monoclinic Sn4Hg2S3Te3 (space group Pm); mBJ; onset of strong absorption (10 per μm) 1.433 eV; reflectance at 589 nm 47.74 %; refractive index at 589 nm 3.943; extinction coefficient at 589 nm 2.398; refractive index at 193 nm 1.389; extinction coefficient at 193 nm 1.781
orthorhombic MgPdNiO4 (space group Imma); BLYP; density of states within about 0.4 eV of the Fermi level 0.349 states/eV per atom; spin polarisation near the Fermi level 26.85 %; largest spin moment on one atom 1.458 μB
tetragonal NiAg2Zn5 (space group I4/mmm), neutral vacancy on the Ni sublattice, 32-atom cell; r²SCAN; density of states within about 0.4 eV of the Fermi level 0.258 states/eV per atom
rhombohedral Al6Ge5 (space group R-3c), Ge-site Mg (4-fold site), 1 in 20; r²SCAN; lattice constant a 11.55 Å; lattice constant c 11.59 Å; mean distance from the doped site to its 4 nearest neighbours 2.752 Å; change in volume per atom 1.071 %
monoclinic Y4SiAsS2 (space group P2/m), Si-site In, 1 in 4; GGA-PBEsol; substitution energy 1.55 eV
CaPdO3 (space group Cmcm), S substituting for O (5-fold site), 1 in 30; HSE; calculated widest gap near the Fermi level 2.377 eV; calculated gap between filled and empty levels 2.377 eV
tetragonal Ba3O2 (1 1 0) (space group I41md), 10.9 Å film; GGA-PBEsol; work function 2.12 eV
tetragonal SrBe2P2 (space group I4/mmm); mTASK (remark: doubtful); hole mass (harmonic mean over directions) 0.315 m_e
orthorhombic V7Ru5 (space group Cmmm); GGA-PBEsol (remark: without LO-TO splitting); highest zone-center phonon 300 cm⁻¹
Ni2AuGa (space group Pmma), (100) surface, 8.9 Å film; r²SCAN; mean distance to the nearest neighbour 2.445 Å; distance between the film's outermost nuclei 7.975 Å; shortest distance between two atoms 2.349 Å
triclinic Y3Rh4In7 (space group P-1), neutral vacancy on the Rh sublattice (9-fold site), 28-atom cell; GGA-PBEsol; density of states within about 0.4 eV of the Fermi level 0.537 states/eV per atom
tetragonal BaGa4Al3 (space group P4/mmm); GGA-PBEsol; density of states within about 0.4 eV of the Fermi level 0.298 states/eV per atom; shear modulus (Hill average) 35.68 GPa; Young's modulus (Hill average) 88.93 GPa; elastic constant C11 95.96 GPa; elastic constant C12 42.61 GPa; elastic constant C13 30.46 GPa
monoclinic LuHOSe (1 0 0) (space group P21/m), 15.2 Å film; HSE; surface energy 0.48 J/m²
orthorhombic GdSi (0 1 0) (space group Pnma), 5.8 Å film; PBEsol+U; density of states within about 0.2 eV of the Fermi level 0.558 states/eV per atom; spin polarisation near the Fermi level 63.11 %; largest spin moment on one atom 7.020 μB
orthorhombic W3MoS2Te6 (space group Pmm2); rVV10; calculated widest gap near the Fermi level 0.311 eV; calculated gap between filled and empty levels 0.311 eV
rhombohedral NaYSSe (11-20) (space group R3m), 4.0 Å film; HSE; surface energy 0.62 J/m²
tetragonal BaPt4Si4 (1 0 0) (space group I4/m), 8.4 Å film; r²SCAN+SOC; calculated band gap 0.00 eV
BaZn2Si2O7 (space group Cmcm), Sb substituting for Si, 1 in 4; AM05; net spin moment of the cell 0.999 μB; largest spin moment on one atom 0.182 μB
D022 NbAl3 (space group I4/mmm), Zn substituting for Nb, 1 in 9; PET-OMAD-S (machine-learned potential); substitution energy 2.31 eV
triclinic Y6SnP2S3 (space group P-1), neutral antisite S on the P sublattice, 36-atom cell, from the pure elements; SevenNet-0 (machine-learned potential); formation energy -0.66 eV
tetragonal Y4AgZn (space group P4/mmm), neutral vacancy on the Y sublattice (next to 4 Zn), 24-atom cell, from the pure elements; GGA-PBEsol; formation energy 1.88 eV
Au2Cu13 (space group P-1), Li substituting for Au, 1 in 4; r²SCAN+SOC (remark: doubtful: it includes the strain energy of another functional's geometry); substitution energy -0.14 eV
rhombohedral YScAl2N4 (space group R3m), Y-site Zr, 1 in 4; optPBE-vdW; calculated widest gap near the Fermi level 0.208 eV; calculated gap between filled and empty levels 0.000 eV
monoclinic NbWS2Se2 (space group Cm), neutral interstitial Cu, 24-atom cell; vdW-DF3-opt1; density of states within about 0.4 eV of the Fermi level 0.382 states/eV per atom